Computed values

With ωB97M-V/SMD//B3LYP-D4, we obtain for the aqueous cleavage of the Si-O bond of Si(CH2CH2CF3)(OH)2-OSiH3 (a cluster model of a low-k film or a silane's monolayer) by HF with H3O⁺ (3 further explicit waters, etchant at 1 mol/L, its parts already together, associative path) (remark: this method missed its lab check) an electronic energy ΔE of the third reaction intermediate (adduct) measured from the separated reactants of -41.0 kJ/mol, an electronic energy of the fourth transition state (Si–O bond breaking) with respect to the isolated reactants of -40.5 kJ/mol and an electronic energy of the product complex relative to the isolated reactants of -58.0 kJ/mol.